* ScSb3Se2Te4, sheet, +1.2% uniaxial strain in its plane, at right angles to a shortest lattice vector: PBEsol (remark: doubtful) ionisation energy 4.93 eV
* HfZrO3Te, sheet, +2% uniaxial strain along a shortest lattice vector, other dimensions held: HSE06@PBE (remark: doubtful) ionisation energy 5.03 eV
* CdSn3O4, sheet, on the lattice of PbSn3O4: PBEsol (remark: doubtful) ionisation energy 4.51 eV
* SnSe2, sheet, +1.2% biaxial strain in its plane: HSE06@PBE ionisation energy 6.61 eV
* WMoSeTe3, sheet: WC (remark: doubtful) ionisation energy 4.96 eV
* W3S5Te, sheet, +0.75% biaxial strain in its plane: PBEsol (remark: doubtful) ionisation energy 5.18 eV
* PbS (lead(II) sulfide), sheet, on the lattice of SnS: LDA (remark: doubtful) ionisation energy 4.37 eV
* CaSnF2I2, sheet: HSE06 (remark: doubtful: the step to a band edge, which was taken from another method's bands, may not hold here) ionisation energy 6.57 eV
* As2Se3 (arsenic selenide), sheet, +1.6% uniaxial strain along a shortest lattice vector: LDA ionisation energy 5.46 eV
* InSbSeTe2, sheet, on the lattice of BiSbSeTe2: HSE06@PBE (remark: doubtful) ionisation energy 5.32 eV
* Mo2SeTe3, sheet: HSE06@PBE (remark: doubtful) ionisation energy 5.15 eV
* HfSn2S5Se, sheet, +2.4% biaxial strain in its plane: PBE0@PBE ionisation energy 7.22 eV
* MoSSe, sheet: PBE (remark: doubtful) ionisation energy 5.99 eV
* WSSe, sheet, +4% uniaxial strain along a shortest lattice vector, other dimensions held: PBEsol ionisation energy 5.46 eV
* W2S3Te, sheet: HSE06 (remark: doubtful) ionisation energy 5.22 eV
* WMoS2Te2, sheet: rev-vdW-DF2 ionisation energy 5.12 eV